Calculated properties

- MgIr4Al3 (P4/mmm): r2SCAN incompressibility 229 GPa
- Y4Pd2InGe4 (C2/m): r2SCAN incompressibility 95 GPa
- MoSCl (F-43m): r2SCAN incompressibility 65 GPa
- KCu2NbSe4 (Ama2): r2SCAN+rVV10 incompressibility 27 GPa